DFT results

compound, space group, system, functional, remark, result
trigonal MoVS₂Se₂, P3m1, -, PBE+D3(BJ), -, "near-Fermi-level density of states (DOS, window half-width ≈ 0.2 eV) 0.295 states/eV per atom; spin polarization around the Fermi energy -36.98 %; largest local magnetic moment (spin contribution) 0.729 μB"
trigonal In₂GaAsSb₂, P3m1, -, PBE, -, cell volume per atom 32.1 Å³/atom
trigonal Mo₂SSe₃, P3m1, "+1.5% (0001) biaxial strain, out-of-plane dimension fixed", PBE+D3(BJ), -, computed minimum vertical band gap 1.052 eV
ZnSnO3, P2/c, -2% biaxial strain in the (001) plane, PBE, -, cell volume per atom 11.4 Å³/atom
AlMoCo2, Cmmm, -, PET-OMat-S (machine-learned potential), without LO-TO splitting, top zone-centre optical mode 350 1/cm
monoclinic PtPdSi₂, P2₁/m, [100] axis strained uniaxially by -1.5%, PBEsol, -, cell parameter a 5.487 angstrom; b lattice parameter 3.556 angstrom; lattice parameter c 5.997 angstrom; mass per unit volume 10.15 g/cm³; mean nearest-neighbour distance 2.418 angstrom; minimum first-shell distance around Pt 2.422 angstrom
hexagonal Y₃SiF₅, P6̄2m, -, PET-MAD-S 1.6 (machine-learned potential), -, E_f -3.27 eV atom⁻¹
Pb2ZrTiO6, Pmm2, +2.4% biaxial strain in the (010) plane, PBE, -, computed band gap E_g 2.43 eV
WGeSi, I4mm, at 6 GPa, PET-OMat-S (machine-learned potential), -, lowest Γ-point phonon frequency excluding acoustic modes (imaginary reported as negative) 186.3 1/cm
orthorhombic Ag₅InSn₂, Pmm2, +1.6% biaxial strain parallel to (010), PBE, -, cell parameter a 4.951 angstrom; b lattice parameter 6.255 angstrom; lattice parameter c 5.399 angstrom; mass per unit volume 8.854 g/cm³; mean nearest-neighbour distance 3.006 angstrom; minimum first-shell distance around In 3.001 angstrom
L12 TiRh₃, -, keeping the HfRh₃ lattice, PBE, -, "near-Fermi-level density of states (DOS, window half-width ≈ 0.2 eV) 1.036 states/eV per atom; mean Fermi velocity ⟨v_F⟩ 3.668 10⁵ m/s"
InGa3SeS3, P3m1, -, PET-OMAD-S+D3(BJ) (machine-learned potential), -, cell volume per atom 22.0 Å³/atom